Calculations on La4Se3SCl4 (space group Pm) with r2SCAN meta-GGA yield a shortest distance from Cl to its first shell of neighbours of 2.898 Å and a longest distance from Cl to its first shell of neighbours of 3.763 Å.
Calculations on FrBrCl (space group C2/m, no. 12) with r2SCAN meta-GGA yield a shortest distance from Cl to its first shell of neighbours of 2.845 Å and a longest distance from Cl to its first shell of neighbours of 2.845 Å.
Calculations on AgBrCl (space group P21/m) with r²SCAN+D3(BJ) yield a shortest distance from Cl to its first shell of neighbours of 2.480 Å and a longest distance from Cl to its first shell of neighbours of 2.480 Å.
With rVV10, we obtain for monoclinic AsFCl2 (space group Cm) a shortest distance from Cl to its first shell of neighbours of 2.251 Å and a longest distance from Cl to its first shell of neighbours of 2.251 Å.
Calculations on InCl<sub>2</sub>Br (space group C2/m, no. 12) with HSE06+D3 yield a shortest distance from Cl to its first shell of neighbours of 2.536 Å and a longest distance from Cl to its first shell of neighbours of 2.541 Å.